Computed values

Crystal; Space group; Method; Remark; Heat of formation [eV per atom]
MgCu3B; Amm2; TM; -; 0.24
AgCuAl; No. 9; SG4; doubtful: it includes the strain energy of another functional's geometry; -0.12
MgCdTeS; No. 6; BLYP; -; -0.87
In3GaSb4Se4; Cm; LDA; -; -0.29
VPtGe; No. 11; HSE06; -; -0.56
As3PO4F4; No. 1; rVV10; -; -1.77
Pd2Au7; No. 162; HSE06; -; -0.08
Zn2SSe; No. 122; SG4; doubtful: it includes the strain energy of another functional's geometry; -0.68
Cs2RbRhF6; No. 148; PET-MAD-S 1.6 (machine-learned potential); doubtful; -2.66
Mg2Hg2Te3Se; No. 8; PBEsol; -; -0.54
LaSc2H3At6; No. 8; r2SCAN; doubtful: it includes the strain energy of another functional's geometry; -1.23
W2Mo2Te3S3Se2; No. 6; r2SCAN+rVV10; -; -0.62
SrZrSi2O7; Cmcm; SevenNet-l3i5+D3(BJ) (machine-learned potential); -; -3.06
WGeSi; C2/c; HSE06; doubtful: it includes the strain energy of another functional's geometry; 0.03
NbInPb; Cmcm; LDA; doubtful: it includes the strain energy of another functional's geometry; 0.20
RhCoP; No. 129; PBEsol; -; -0.73
Ti2GaN; No. 160; MACE-MPA-0 (machine-learned potential); -; -1.22
Hf2PdCu2; No. 139; HSE06; -; -0.29
CsRb5Cl2Br4; No. 12; r2SCAN; -; -2.13
SrMg3SnN4; No. 8; PET-OMat-S (machine-learned potential); -; -0.62
HfZrCO; No. 160; PBEsol; -; -1.83
ZrSiC2; R3m; RPA@r2SCAN; -; -0.01
HfZrTi2N4; No. 65; r2SCAN; -; -1.88
In2P2S2TeSe5; P1; PET-OMAD-S+D3(BJ) (machine-learned potential); -; -0.22